In experiments on CsCl (Fm-3m), a = 7.1 Å (rock-salt, high-temperature phase, above 445 C) and the density is 3.23 g/cm³ (halite type, high-temperature phase). β-cesium chloride was studied in GGA-PBEsol, where its lattice parameter a equals 6.899 Å, its crystallographic density D$_x$ equals 3.405 g cm⁻³, its mean nearest-neighbour (NN) spacing equals 3.449 Å and its average distance from Cs to its 6 nearest neighbors equals 3.449 Å. Within r²SCAN, HfSiC2 (P-4m2) is found to have a lattice parameter a of 3.299 Å, a c lattice constant of 4.794 Å, a crystallographic density D$_x$ of 7.338 g cm⁻³, a mean nearest-neighbour (NN) spacing of 1.996 Å, a min. Si–1NN distance of 1.949 Å and a maximum first-shell bond length around silicon of 1.949 Å. Within GGA-PBEsol, GaB$_2$N$_2$P (No. 119) is found to have a lattice parameter a of 2.975 Å, a c lattice constant of 12.94 Å, a crystallographic density D$_x$ of 4.359 g cm⁻³, a mean nearest-neighbour (NN) spacing of 1.772 Å, a min. P–1NN distance of 1.907 Å and a maximum first-shell bond length around phosphorus of 1.907 Å. In experiments on unstrained Al3Ir (Na3As type, P63/mmc), c = 7.756 Å. Al$_3$Ir (No. 194) ((0001) plane strained biaxially by -3%) was studied in r²SCAN, where its lattice parameter a equals 4.142 Å, its c lattice constant equals 7.818 Å, its crystallographic density D$_x$ equals 7.811 g cm⁻³, its mean nearest-neighbour (NN) spacing equals 2.485 Å, its min. Al–1NN distance equals 2.391 Å and its maximum first-shell bond length around aluminum equals 2.736 Å.